Simulation summary

- clean W(110), reaction MoCl5 → MoCl4* + Cl* at a full inhibitor layer of thiophene (bound by thiophene → C4H4S*; 2.7 per nm²), 1.48 nm² supercell, gas pressure 10 Pa: transition-state theory on rev-vdW-DF2//r2SCAN+rVV10 (remark: not checked against measurements; from a constrained structure, not a true saddle; the adsorbed precursor is ionized, so this holds only at about one per cell; the product can fall back, so it assumes a further step that takes 1 s; with estimated vibrations) log10 of the net rate per site in s⁻¹, ignoring competing reactions (250 °C) -0.1, log10 of the net rate per site in s⁻¹, ignoring competing reactions (400 °C) -2.8, log10 of the net rate per site in s⁻¹, ignoring competing reactions (550 °C) -4.8
- aqueous cleavage of the Si-F bond of Si(OSiH3)(OH)2-F (a cluster model of fluorinated SiO2) by acid hydrolysis with H3O⁺, 3 additional explicit water molecules, 1 M etchant, associative mechanism: ωB97M-V/C-PCM//B3LYP-D4 (remark: this method missed its lab check; the change with temperature is unreliable; probably too high, as the hydronium must stay beside the bond) log10 of the Eyring rate per bond in s⁻¹ (80 °C, 1 mol/L of etchant) -5.7, log10 of the Eyring rate per bond in s⁻¹ (160 °C, 1 mol/L of etchant) -4.3
- amorphous Ga2O3 (a-Ga2O3), O atom (bonded to 4 Ga; 3.14 Å from the defect) at interstitial H (charge -1; as a hydroxyl; nearest metals Ga at 2.6 Å, Ga at 2.6 Å, Ga at 2.8 Å, Ga at 2.8 Å and Ga at 2.9 Å): r2SCAN (remark: such values missed their lab check; a learned potential made the glass; metals trap two of the electrons, and in HSE06 such forms are almost never as stable as charge +1) quadrupole coupling C_Q of ¹⁷O 2.77 MHz, field-gradient asymmetry η 0.87
- amorphous InGaZnO4, O atom (of a hydroxyl; neighbours Ga at 1.89 Å (which has 4 O), In at 2.25 Å (6 O); H at 0.984 Å; 0.98 Å from the defect) at interstitial H (charge -1; as a hydroxyl; nearest metals Ga at 2.5 Å, In at 2.7 Å, In at 2.9 Å, In at 2.9 Å and Zn at 3.0 Å): r2SCAN (remark: such values missed their lab check; a learned potential made the glass; it may ionize in a larger cell; metals trap two of the electrons, and in HSE06 such forms are almost never as stable as charge +1; includes a lasting rearrangement of the glass) quadrupole coupling C_Q of ¹⁷O -6.05 MHz, field-gradient asymmetry η 0.74
- w-AlN:(Ca,O) with Ca substituting 8.33% of cations and O substituting 8.33% of anions, zero stress, one Al44Ca4N44O4 special quasirandom structure (SQS), single-domain: r2SCAN+rVV10 clamped-ion piezoelectric constant e33 -0.40 C/m², internal-strain part of the piezoelectric constant e33 2.06 C/m², clamped-ion elastic constant C33 427 GPa
- BN in No. 216, Ti on the B site, charge +1, atom: N with 4 B at 1.57 Å, 3.0 Å from the defect: PBEsol ΔSCF on r2SCAN geometries (remark: such values missed their lab check) core-level N 1s binding-energy shift (relative to the perfect crystal) 0.68 eV
- amorphous phase of In-Ga-Zn-O with 1:3:6 cation stoichiometry, O atom (bonded to 1 In, 1 Ga and 2 Zn; 3.75 Å from the defect) at interstitial H (charge -1; as a hydroxyl; nearest metals Ga at 2.4 Å, Zn at 2.5 Å, Zn at 2.6 Å, Zn at 2.7 Å and Ga at 2.9 Å): LAK on r2SCAN geometries (remark: such values missed their lab check; a learned potential made the glass; metals trap two of the electrons, and in HSE06 such forms are almost never as stable as charge +1; includes a lasting rearrangement of the glass) quadrupole coupling C_Q of ¹⁷O 2.13 MHz
- amorphous HfO2 surface with an F coverage of 6.7 nm⁻², reaction Hf(hfac)2* + F* + Hhfac(g) → Hf(hfac)3* + HF(g) at a top Hf atom (originally bonded to 5 F and 1 O), simulation cell with a 1.19 nm² cross-section parallel to the surface: rev-vdW-DF2//r2SCAN+rVV10 (remark: not checked against measurements; a state may be metastable; crowded by its periodic images; one patch of a glass that a learned potential made; the surface is metastable, as it has a lower form) reaction energy of the ligand's uptake 0.10 eV
- gaseous furan: ωB97M-V//ωB97X-D3(BJ) change in the cation's energy on relaxing from the neutral's geometry -0.20 eV
- the 180° domain wall on (10-10) in wurtzite Zn0.917Mg0.083O, the zigzag inversion boundary IDB*, one random arrangement of 216 sites: r2SCAN+rVV10 lattice constant a (of a single domain) 3.229 Å, lattice constant c (of a single domain) 5.187 Å
- reaction Al(CH3CH(CH2)CH3)2(Cp)* → Al(CH3CH(CH2)CH3)2* + (Cp)* on Al-terminated RuAl(100): harmonic transition-state theory on rev-vdW-DF2 (remark: this method missed its lab check on barriers; no saddle, and the path may rise further) log10 of the forward rate constant in s⁻¹ (200 °C) 11.3, log10 of the forward rate constant in s⁻¹ (300 °C) 11.5, log10 of the forward rate constant in s⁻¹ (400 °C) 11.6, log10 of the backward rate constant in s⁻¹ (300 °C, per site at unit coverages) 10.3, log10 of the reaction probability per collision from the gas (300 °C) 0.0
- reaction Mo(cyclo[CCHCHCHCH])(Cp)* → Mo(Cp)* + cyclo[CCHCHCHCH]* on Mo(321): optB88-vdW//rev-vdW-DF2 (remark: the same calculation in rev-vdW-DF2 missed its lab check) activation barrier from the adsorbed reactant 0.34 eV
- [CH3][N]1[Si]2[N]([CH3])[C]12[CH3] adsorbed on Ru(10-11): optB88-vdW//rev-vdW-DF2 (remark: the same calculation in rev-vdW-DF2 missed its lab check; a bond is so stretched that an adsorbate may be little more than its pieces) formation energy (against CH4(g), NH3(g), SiH4(g) and H2(g)) 1.14 eV
- Si(CH3)2 on the (111) surface of iridium: RPBE//rev-vdW-DF2 (remark: the same calculation in rev-vdW-DF2 missed its lab check) formation energy (against CH4(g), SiH4(g) and H2(g)) -0.49 eV
- B1 ZrN, vacancy-assisted diffusion of substitutional Ta on Zr sites, path: the lowest for long-range travel: PBEsol (remark: a rival form or path lies close; not checked against measurements) lowest principal value of the saddle's elastic dipole less the ground state's orientation average (positive if it expands the crystal) 4.9 eV, middle principal value of the saddle's elastic dipole less the ground state's orientation average (positive if it expands the crystal) 10.0 eV, highest principal value of the saddle's elastic dipole less the ground state's orientation average (positive if it expands the crystal) 29.2 eV
- gas-phase dissociative electron attachment e⁻ + MoO2(acac) → MoO2⁻ + acac, acac: acetylacetonato: B2GP-PLYP-D3(BJ)//ωB97X-D3(BJ) (remark: not checked against measurements) thermochemical threshold energy at 0 K 3.50 eV